Computed values

non-crystalline In–Ga–Zn oxide with [In]:[Ga]:[Zn] = 2:3:1, O atom (bonded to 1 In and 2 Ga at 1.81 to 2.12 Å), pristine, quenched model 4
functional: r²SCAN
remark: such values missed their lab check; a learned potential made the glass
C_Q (e²qQ/h) of ¹⁷O: 4.69 MHz
η (EFG): 0.26

aminated m-HfO2(001) surface with bridging NH2 and bridging OH coverages of 3.8 and 3.8 nm⁻², respectively, Cl atom (bonded to Hf of the surface; accepting an H bond from N, accepting an H bond from O) of reacted HCl (split into Cl (on Hf) and H (on O)), surface coverage 0.95 nm⁻²
functional: HSE06 ΔSCF on r2SCAN+rVV10 geometries
remark: not checked against measurements; the surface is metastable, as it has a lower form; other products may be lower
chemical shift ΔE_b of the chlorine 2p3/2 binding energy relative to chlorine bonded to hydrogen in HCl vapour: -5.13 eV

AlN(0001) slab with a mixed top termination of 75% Al–OH and 25% Al–H2O, O atom (bonded to Mo; accepting 2 H bonds from O; one of 2 alike) of intact adsorbed MoO2Cl2, surface coverage 1.00 nm⁻²
functional: PBEsol ΔSCF on r2SCAN+rVV10 geometries
remark: its lab check passed, but had no case like this; the slab has an unscreened polarization field; the surface is metastable, as it has a lower form; the slab's own field lowers the top's lines by roughly 0.55 eV against the substrate's; less sure, as electrons probably drifted into a level that the hole pulls down
O 1s BE (vs. E_vac of the adsorbate-free surface, one-point calibration to experiment): 536.36 eV

non-crystalline In–Ga–Zn oxide with [In]:[Ga]:[Zn] = 3:2:1, H atom (neighbours In at 1.69 Å (which has 4 O); nearest O at 2.07 and 2.71 Å) at an O vacancy holding one H (charge -1; as H on metal; the missing O was bonded to 2 In and 2 Ga; nearest metals Ga at 1.6 Å, Ga at 1.7 Å, In at 2.5 Å, In at 2.9 Å and In at 3.5 Å)
functional: r²SCAN
remark: such values missed their lab check, which had only other elements; a learned potential made the glass; metals trap two of the electrons, and in HSE06 such forms are almost never as stable as charge +1; includes a lasting rearrangement of the glass
²H QCC (C_Q): 0.068 MHz
η (EFG): 0.06

MgO (Fm-3m), Ga on Mg's site, charge 0, spin 1/2, about Oh symmetry, nucleus: O with 6 Mg at 2.10 to 2.11 Å, 4.71 Å from the atom with the most spin, mean of 24 alike
functional: HSE06
remark: this charge is never the stable one
isotropic hyperfine interaction with the oxygen-17 nucleus: -5.25 MHz
¹⁷O anisotropic hfi parameter (A∥ − a)/2: -0.21 MHz
electric quadrupole interaction constant eQV_zz/h of O-17: 0.12 MHz
spin-up minus spin-down electron count in the atom's Voronoi cell: 0.002 electrons
l = 0 projected spin population in the atom's PAW sphere: 0.001 electrons
p-projected spin magnetization within the atom's PAW sphere: 0.001 electrons

amorphous In-Zn-O with In:Zn = 1:1, O atom (neighbours Zn at 1.93 Å (which has 4 O), Zn at 2.04 Å (4 O), In at 2.21 Å (5 O), In at 2.47 Å (6 O); 2.46 Å from the defect) at an O vacancy (charge 0; the missing O was bonded to 2 In and 2 Zn; nearest metals Zn at 1.7 Å, In at 1.8 Å, In at 2.1 Å, Zn at 2.3 Å and Zn at 3.0 Å)
functional: HSE06 ΔSCF on r2SCAN geometries
remark: not checked against measurements; a learned potential made the glass
O 1s chemical shift in binding energy, referenced to the average of all O sites in the defect-free film: 0.11 eV

β-Si3N4 (0001) with surface densities of 6.0 nm⁻² for OH and 6.0 nm⁻² for NH, N atom (in C11H24N3Zr; bonded to 2 C and Zr; N-C 1.45 Å, N-Zr 2.06 Å) of reacted ZrCp(NMe2)3 (turned into C11H24N3Zr (with H from the slab, on O)), surface coverage 0.67 nm⁻²
functional: PBEsol ΔSCF on r2SCAN+rVV10 geometries
remark: not checked against measurements; the surface is metastable, as it has a lower form; other products may be lower
N 1s core-level shift (CLS) vs. gas-phase CpZr(NMe2)3 N bonded to 2 C and Zr, mean of 3 alike atoms: 0.03 eV

MgZn3Se4 (P-43m), Ti on Zn's site, an ordered alloy
functional: r²SCAN
remark: the spin is unsure
number of unpaired spins in charge state +2: 0.0
number of unpaired spins in charge state +1: 1
number of unpaired spins in charge state 0: 2
local magnetic moment on the Ti atom in charge state +1, within its PAW sphere: 0.92 Bohr magnetons
local magnetic moment on the Ti atom in charge state 0, within its PAW sphere: 1.63 Bohr magnetons

a-Al2O3/a-SiO2 stack, O atom (bonded to 1 H at 0.99 Å and 2 Al at 1.82 to 1.83 Å; bonded to the added H; 4.6 Å into the amorphous Al2O3 from the interface) at an O vacancy with added 2 H (charge +2; 3.0 Å into the amorphous Al2O3 from the interface) in a stack
functional: r2SCAN ΔSCF on HSE06 geometries
remark: atoms' shifts narrowly missed their lab check; one small model of the interface
ΔE_B(O 1s) referenced to the average line position inside the a-Al2O3 layer without the defect: 3.41 eV

bare Pd(111) surface, F atom (in F5W; bonded to W; F-W 1.87 Å) of the adsorbed product of the step WF6 → WF5* + F*, surface coverage 0.95 nm⁻²
functional: r2SCAN+rVV10
remark: the product may have lower forms
z coordinate relative to the highest non-hydrogen atom of the slab without adsorbate: 4.1 Å

amorphous In-Ga oxide (In:Ga = 3:1), In atom (bonded to 6 O at 2.10 to 2.42 Å), defect-free, quenched sample 7
functional: r²SCAN
remark: such values missed their lab check, which had only other elements; a learned potential made the glass; the sign means little, as η is near 1
indium-115 quadrupolar coupling C_Q: -223 MHz
η (EFG): 0.96

V_Si near the Si3N4/Si(001) interface, site with 4 bonded Si neighbours, 5.4 Å into Si from interface 1
functional: r²SCAN
remark: one site in one model; the same calculation in HSE06 missed its lab check
effective correlation energy U_eff at charge state +1: 0.09 eV
effective correlation energy U_eff at charge state 0: 0.90 eV
effective correlation energy U_eff at charge state -1: 0.21 eV

isolated slab with 8 metal-atom layers built from bulk P21/c Hf0.5Zr0.5O2 in the (110) orientation, Hf and Zr on alternating planes, each surface covered with 1 HCl per 38 Å² cell
functional: r2SCAN+rVV10
remark: not checked against measurements; sensitive to the arrangement of H
mean bond length in cation plane 1 from the higher-E_vac surface: 2.129 Å
mean bond length in cation plane 2 from the higher-E_vac surface: 2.135 Å
mean bond length in cation plane 3 from the higher-E_vac surface: 2.128 Å
mean bond length in cation plane 4 from the higher-E_vac surface: 2.133 Å
mean bond length in cation plane 5 from the higher-E_vac surface: 2.134 Å
mean bond length in cation plane 6 from the higher-E_vac surface: 2.128 Å

B4 zinc oxide, Ir-on-Zn substitution, charge +2, spin 1/2, about Cs symmetry, nucleus: Ir with 5 O at 1.92 to 2.07 Å, part of the defect and with the most spin
functional: DD-PBE0 on HSE06 geometries
remark: transition-metal guests' couplings missed their lab check; sensitive to the k-mesh; much of the isotropic part may be the PAW potential's error; the PAW potential made test molecules' isotropic parts too large; rough, as it's sensitive to the k-mesh; the orbital term is left out, and may be large; the isotropic part lacks core polarization
A_iso(¹⁹³Ir): -44.4 MHz

the reaction SiH2I2* → SiH2I* + I* on Si-terminated CoSi2(111) precovered with 5.4 Co per nm², 1.12 nm² cell
functional: optB88-vdW//rev-vdW-DF2
remark: the same calculation in rev-vdW-DF2 missed its lab check on clean surfaces' barriers; an adsorbed state may be short-lived; it may split as it lands; the saddle has no imaginary mode on a rigid slab; the barrier may be too low, as DFT didn't follow the whole path; an earlier saddle may be higher
activation barrier relative to the adsorbed reactant: 0.06 eV

parallel bilayer of CdI2-type ZnI2 with its upper layer shifted 7/12 of the cell's long diagonal from AbC CaB stacking, site labels read bottom to top with capitals for anions, AbC AbC stacking at 1/3
functional: r2SCAN+rVV10
remark: not checked against measurements
E_rel (reference: AbC AbC stacking): 10.19 meV per unit cell
perpendicular distance between facing atomic planes of neighbouring layers: 3.655 Å

antipolar orthorhombic (Pbca) ZrO2 with N on 3.12% of the anion sites and F on 3.12% of the anion sites, supercell of Zr32O60N2F2, σ_ij = 0 for all components
functional: r²SCAN
remark: not checked against measurements
energy above the polar orthorhombic phase (Pca2_1): -11.3 meV per formula unit

reaction Ru(CH2CHCHCH2)(PhEt)* → Ru(CH2CHCHCH)(PhEt)* + H* on Ru(10-15) precovered with 1.2 PhEt per nm², 1.69 nm² cell, PhEt: ethylbenzene
functional: RPBE//rev-vdW-DF2
transition-state energy relative to the gas-phase reactant: -1.24 eV

monoclinic gallium oxide, Bi-on-Ga substitution, 6-fold O-coordinated Ga site, mean distance 2.00 Å, total magnetic moment 1 μB for q = +1 and 0 μB for q = 0
functional: DD-r2SCAN
remark: the host also self-traps holes; such barriers missed their lab check, and real ones can be far lower
E_b,p (classical, CC diagram, q = 0 before capture): 0.94 eV
Marcus-theory energy barrier to hole capture, initial charge 0: 0.70 eV

perovskite BaZrO3 with 1 Nb for Zr and 1 N for O in 8 formula units, lowest arrangement found, stress-free, space group P4, pseudocubic axes a ≤ b ≤ c
functional: PBEsol on r2SCAN+rVV10 geometries
remark: this method missed its lab check
ε_∞ along a: 5.10
bb component of the electronic dielectric tensor: 5.10
high-frequency relative permittivity parallel to the c axis: 5.21

oxidation reaction of Ge(SiH3)3-SiH3 (cluster representation of SiGe) at its Ge–Si bond with the aqueous H2O2/F⁻ system, 3 additional explicit water molecules, 1 M preassociated etchant, stepwise oxidation
functional: ωB97M-V/SMD//B3LYP-D4
remark: this method missed its lab check
free energy of the pre-reaction complex with respect to the isolated reactants at 25 °C: 21.5 kJ mol⁻¹
Gibbs energy of activation Δ‡G for TS1 measured from the isolated reactants (formation of the Si-F bond, 25 °C): 54.4 kJ mol⁻¹
ΔG(INT) vs. separated reactants (bond intact, 25 °C): 28.9 kJ mol⁻¹
Gibbs energy of the second transition state relative to the separated reactants (Ge-O forms, Si-O forms, Ge-Si breaks and O-O breaks, 25 °C): 83.7 kJ/mol
ΔG of the product complex vs. separated reactants (25 °C): -371.5 kJ mol⁻¹

trigonal Ni2Al3 (P-3m1, No. 164), W-vacancy pair (W(i)–Va(Ni)), in a hole beside the vacant site
functional: RPBE + defect scattering theory
remark: not checked against measurements
Δρ_0,avg/c in the dilute limit: 50.8 μΩ cm per at.%

zinc-blende gallium arsenide (F-43m, No. 216), Ag-on-Ga substitution, total magnetization (μB): 2 for q = 0, 1 for q = -1
functional: HSE06
remark: such values missed their lab check
emission bandwidth at 0 K for electron capture by a center of charge 0: 0.10 eV
PL FWHM (0 K, hole capture, initial charge -1): 0.09 eV

non-crystalline In–Ga–Zn oxide with [In]:[Ga]:[Zn] = 1:1:2, Zn atom (bonded to 4 O; 3.70 Å from the defect) at an O vacancy (charge 0; the missing O was bonded to 2 In, 1 Ga and 1 Zn; nearest metals Ga at 1.6 Å, In at 1.9 Å, Zn at 2.3 Å, In at 2.7 Å and Ga at 3.0 Å)
functional: r²SCAN
remark: such values missed their lab check; a learned potential made the glass; includes a lasting rearrangement of the glass
nuclear quadrupole coupling constant C_Q of ⁶⁷Zn: -15.3 MHz
η (EFG): 0.42

α-cristobalite SiO2(101) with 4.9 single silanols per nm², band of the Si-O stretch of OH bonded to Hf and Si (one mode per cell) at the reacting site after the step Hf-O-H* + SiCl4 → Hf-O-SiCl3* + HCl (earlier: HfCl4 binds at O-H and loses Cl as HCl, then H2O replaces the grafted group's Cl with OH, releasing HCl (three times)), 1.6 nm² cell
functional: r2SCAN+rVV10
remark: not checked against measurements; the product may have lower forms
IR intensity per cell from the dynamic dipole normal to the surface: 52 km/mol

Pt at the fcc Rh Σ5 (310)[001] symmetric tilt GB, 0.91 nm² per solute atom
functional: RPBE
remark: the same calculation in r2SCAN missed its lab check
lowest segregation energy, referenced to a substitutional site in bulk Rh (negative values favour segregation): -0.17 eV

non-crystalline In–Ga–Zn oxide with [In]:[Ga]:[Zn] = 1:1:4, Zn atom (bonded to 4 O; 3.90 Å from the defect) at an O vacancy holding one H (charge +1; as H on metal; the missing O was bonded to 2 Ga and 2 Zn; nearest metals Ga at 1.8 Å, Ga at 1.9 Å, Zn at 2.5 Å, Zn at 2.7 Å and Zn at 3.3 Å)
functional: r²SCAN
remark: not checked against measurements; a learned potential made the glass; includes a lasting rearrangement of the glass; without the cell's charged background, about 0.2 eV higher per unit of positive charge; with the core hole its sign may differ
initial-state Zn 1s core-level binding energy shift relative to the Zn average in the defect-free film: -0.12 eV
defect-induced initial-state shift in the Zn 1s binding energy of the same atom: -0.18 eV

V_Ga-H complex near the interface of Al2O3 on GaN(0001), in the GaN, 0.8 Å away from interface 1 with Al2O3, gallium face (0001)
functional: TASK
remark: one site in one model; includes a wider rearrangement of the stack; the same calculation in HSE06 missed its lab check
thermodynamic charge-state transition energy (+4/+3) from the valence band top of GaN: 0.39 eV
thermodynamic charge-state transition energy (+3/+2) from the valence band top of GaN: 0.79 eV
thermodynamic charge-state transition energy (+2/-1) from the valence band top of GaN: 0.84 eV

breaking of the silicon-oxygen (Si-O) bond of Si(CH2CH2CF3)(OH)2-OSiH3, a cluster model of a low-k film or a silane monolayer, by HF plus H3O⁺ in water, 3 additional explicit water molecules, 1 M preassociated etchant, associative pathway
functional: ωB97M-V/SMD//B3LYP-D4
remark: this method missed its lab check
gas-phase electronic component of the free-energy barrier at 25 °C: -29.9 kJ mol⁻¹
implicit solvation contribution to the free energy barrier at 25 °C: 18.8 kJ mol⁻¹
zero-point energy contribution to the Gibbs free energy of activation at 25 °C: 17.3 kJ mol⁻¹
thermal correction to ΔH‡ at 25 °C (ZPE not included): -4.1 kJ mol⁻¹
contribution of the entropy of activation to ΔG‡ at 25 °C (−TΔS‡): 68.4 kJ mol⁻¹

wurtzite GaN (P63mc), Fe on Ga's site next to S on N's site, charge 0, spin 2, about Cs symmetry, nucleus: Fe with 3 N at 1.97 to 2.05 Å and 1 S at 2.29 Å, part of the defect and with the most spin
functional: DD-PBE0 on HSE06 geometries
spin-up minus spin-down electron count in the atom's Voronoi cell: 3.531 electrons

a-In2O3, O atom (neighbours In at 2.01 Å (which has 6 O), In at 2.10 Å (5 O), In at 2.14 Å (6 O)), non-defective cell, melt-quench realization 5, spectrum broadened by 1 eV, photon energies calibrated using the experimental ZnO peak
functional: r2SCAN with half a core hole
remark: not checked against measurements; a learned potential made the glass
O K-edge absorption intensity at the top of peak 1 of 2 (as a cross section): 1.02 Mb
σ_peak (O K-edge, 2nd of 2 peaks): 0.91 Mb

gas-phase ion-pair formation e⁻ + TeMe(OSiMe3) → TeMe⁻ + OSiMe3⁺ (rearranged) + e⁻
functional: PBE0-D3(BJ)//ωB97X-D3(BJ)
remark: not checked against measurements
thermochemical threshold at 0 K: 7.08 eV